Calculated properties

Task: estimate the ωB97X-D3(BJ) result for the transition state of the gas-phase protolysis MnCp2 + CH3CH2OH → Mn(CH3CH2O)Cp + CpH (sextet path).
Answer: Mn-C distance (breaking bond) 2.49 Å, Mn-C Mayer bond order (breaking bond) 0.64, H-O distance (breaking bond) 1.36 Å, H-O Mayer bond order (breaking bond) 0.29, Mn-O distance (forming bond) 1.98 Å and Mn-O Mayer bond order (forming bond) 0.51